Simulation summary

compound; space group; method; average distance d_avg from K to the 15 nearest atoms [angstrom]; average distance d_avg from Cs to the 15 nearest atoms [angstrom]
Cs2K2Ag2SbBi; No. 6; DFT-PBE; 4.152; 4.138